Simulation summary

Within PET-OMATPES scaled to PBEsol, in a cluster expansion on structures that the potential relaxed and DFT didn't, lithium manganese(III) oxide (P2$_{1}$/c) (pair: Li Mn) is found to have a disordering temperature by a learned potential's cluster expansion, scaled to DFT of 1458 K, a temperature of full disorder by a learned potential's cluster expansion, scaled to DFT of 1484 K, a share of antisites at 1000 K by a learned potential's cluster expansion, scaled to DFT of 0.5 % and an ordering energy by a learned potential's cluster expansion, scaled to DFT of 59 meV per atom. Na$_{2}$MgSi (P6$_{3}$/mmc) (pair: Mg Na) was studied in PET-MAD scaled to r2SCAN, in a cluster expansion on structures that the potential relaxed and DFT didn't, where its disordering temperature by a learned potential's cluster expansion, scaled to DFT equals 1829 K, its share of antisites at 1000 K by a learned potential's cluster expansion, scaled to DFT equals 6.2 % and its ordering energy by a learned potential's cluster expansion, scaled to DFT equals 90 meV per atom. Within PET-MAD scaled to r2SCAN, in a cluster expansion on structures that the potential relaxed and DFT didn't, NbBeB (P-6m2) (pair: B Be) is found to have a disordering temperature by a learned potential's cluster expansion, scaled to DFT of 1607 K, a temperature of full disorder by a learned potential's cluster expansion, scaled to DFT of 1658 K, a share of antisites at 1000 K by a learned potential's cluster expansion, scaled to DFT of 1.1 % and an ordering energy by a learned potential's cluster expansion, scaled to DFT of 69 meV per atom. Within PET-OMATPES scaled to r2SCAN, in a cluster expansion on structures that the potential relaxed and DFT didn't, Ba$_{2}$NiFeO$_{6}$ (R-3m) (pair: Fe Ni) is found to have a disordering temperature by a learned potential's cluster expansion, scaled to DFT of 2125 K, a share of antisites at 1000 K by a learned potential's cluster expansion, scaled to DFT of 1.2 % and an ordering energy by a learned potential's cluster expansion, scaled to DFT of 30 meV per atom.